crystal, symmetry, functional, remark, result
FeMgLi2F6, P1, r2SCAN+U, -, occupation n_3d per Fe atom 6.1; centre of gravity of the occupied Fe 3d states with respect to the top of the valence band -3.32 eV; occupation n_2p per F atom 5.8; centre of gravity of the occupied F 2p states with respect to the top of the valence band -5.21 eV
PdScP, Pnma, r2SCAN, -, occupation n_3d per Sc atom 1.9; DOS-weighted average of E − EF over occupied Sc 3d states -2.96 eV; occupation n_4d per Pd atom 9.3; DOS-weighted average of E − EF over occupied Pd 4d states -4.02 eV; occupation n_3p per P atom 4.0; DOS-weighted average of E − EF over occupied P 3p states -4.34 eV
ZnCaBaAs2, Cmc21, r2SCAN + SOC, -, VB split-off energy 0.26 eV; spin-splitting energy ΔE (VB) 8 meV; valence-band spin-splitting coefficient α 0.38 eV Å; conduction band spin-splitting energy 0.00 meV; spin-splitting coefficient αCB 0.05 eV Å
FrPH, P1, r2SCAN+rVV10, -, splitting of the top two valence bands 0.13 eV
LaTeF, P63/mmc, r2SCAN + SOC, -, spin-splitting energy ΔE (VB) 0.00 meV; valence-band spin-splitting coefficient α 0.00 eV Å; conduction band spin-splitting energy 0.00 meV; spin-splitting coefficient αCB 0.00 eV Å
Cs4HBr2Cl, P2/m, r2SCAN+rVV10, -, density of states effective mass for electrons 1.1 m0; effective conduction band density of states (300 K) 2.9e+19 per cm³; energy offset of the second conduction band from the first 0.00 eV; effective mass (holes) 11 m0; density of states effective mass of holes 8.8 m0; effective density of states for holes at T = 300 K 6.6e+20 per cm³
IrAg2TlCl6, R-3, r2SCAN+rVV10, -, magnitude of the Cl quadrupole coupling constant 32.2 MHz; highest NQR transition frequency for Cl 16.1 MHz
C14H18Br2N2O2, P21/c, r2SCAN+rVV10, -, splitting of the top two valence bands 0.00 eV
Sr2PtAu, P21/m, r2SCAN, -, bare plasma frequency ωpl 3.89 eV; root-mean-square Fermi velocity 6.44 ×10⁵ m/s; ρλ 22.6 ×10⁻¹⁶ Ω m²; minimum unscreened plasma frequency 3.03 eV; maximum Drude plasma frequency 4.57 eV; electrical resistivity times electron mean free path (ρ·λ) for transport along the best axis 17.4 ×10⁻¹⁶ Ω m²
YPd2Ga, P63/mmc, r2SCAN, -, electric field gradient Vzz at Y -4.84 ×10²¹ V/m²; quadrupole asymmetry parameter for yttrium 0.00; electric field gradient Vzz at Ga 9.56 ×10²¹ V/m²; quadrupole asymmetry parameter for gallium 0.00; magnitude of the Ga quadrupole coupling constant 39.5 MHz; highest NQR transition frequency for Ga 19.8 MHz
Y3Mg3RhZn2, P-62m, r2SCAN, -, ρλ product along the least favorable axis 18.5 ×10⁻¹⁶ Ω m²
Sc6AlAs2, P-62m, r2SCAN, -, B0 80 GPa
BiLa2Tl3Se6, C2/m, r2SCAN + SOC, -, spin-splitting energy ΔE (VB) 0.00 meV; valence-band spin-splitting coefficient α 0.00 eV Å; conduction band spin-splitting energy 0.00 meV; spin-splitting coefficient αCB 0.00 eV Å
Zr4O, Pm-3m, r2SCAN, "metallic, and in good metals electrons carry most of the heat", "κel at 300 K from the Wiedemann–Franz relation 36 W/m-K; ratio of bulk to shear moduli (K/G) 1.94; vl 5.73 km s⁻¹; transverse elastic wave velocity vt 3.17 km s⁻¹; Debye-averaged speed of sound 3.53 km s⁻¹; Debye characteristic temperature 395 K; κL,min 0.95 W/m-K"
MnW3B3, Cmcm, r2SCAN, -, electronic density of states at the Fermi level N(EF) 0.41 per eV per atom
V3ScB8, P6/mmm, r2SCAN, -, bare plasma frequency ωpl 4.29 eV; root-mean-square Fermi velocity 4.55 ×10⁵ m/s; ρλ 12.7 ×10⁻¹⁶ Ω m²; minimum unscreened plasma frequency 3.50 eV; maximum Drude plasma frequency 4.64 eV; electrical resistivity times electron mean free path (ρ·λ) for transport along the best axis 10.5 ×10⁻¹⁶ Ω m²